Computed values

When La2Ni2GaAs in P-6m2 is calculated with DFT-r2SCAN, the ρ(300 K) is 75 μΩ·cm.